| Crystal | System | Method | Remark | Zero-point correction to the activation barrier (from an intermediate) [eV] | Zero-point correction to the transition-state energy (relative to the separated reactants) [eV] | Zero-point correction to the reaction energy (from the separated reactants to the product) [eV] |
|---|---|---|---|---|---|---|
| α-cristobalite SiO2(101) with 4.9 single silanols per nm² | reaction O-La(C5H5)2* + O3 → O-La(C5H5)(C5H5O3)* (oxidant's insertion; following O-H* + LaCp3 → O-La(C5H5)2* + CpH; the grafted La is bonded to two O and two OH of the surface), 1.63 nm² cell | r2SCAN+rVV10 | other bonds change too | -0.06 | 0.04 | 0.12 |